Calculated properties

Within PBEsol, Mg2MoInO6 (R3) is found to have a largest spin moment on one atom of 0.548 μB.
The (111) surface of Cs2NpBr6 (cesium neptunium bromide) (Fm-3m, cubic) (t_film = 19.0 Å) was studied in PBEsol+U+D3(BJ), where its largest spin moment on one atom equals 3.195 μB.